HSE06 ΔSCF predicts that a Hf atom (bonded to 6 O at 1.94 to 2.58 Å; 2.3 Å from the defect's centre; 1.0 Å into the monoclinic HfO2 from the interface) at an O vacancy (charge 0; 2.6 Å into the monoclinic HfO2 from the interface) in a stack of monoclinic HfO₂(001)/amorphous SiO₂ stack (remark: atoms' shifts narrowly missed their lab check; one small model of the interface; the frozen core made Hf's shifts 21% too large in test molecules) has a Hf 4f binding energy shift with respect to the average peak position within the monoclinic HfO₂ without the defect of -0.62 eV.
PBEsol ΔSCF on r2SCAN geometries gives the C_{O}–Hᵢ pair in baddeleyite-type HfO₂ (charge -1, on the O site with 4 Hf at 2.14 to 2.25 Å, atom: Hf with 6 O at 2.05 to 2.33 Å, 1 C at 2.17 Å and 1 H at 2.17 Å, 2.2 Å from the defect) (remark: such values missed their lab check, which had only other elements; the frozen core may make Hf's shifts 10 to 20% too large) a Hf 4f BE shift vs. pristine crystal of -0.81 eV.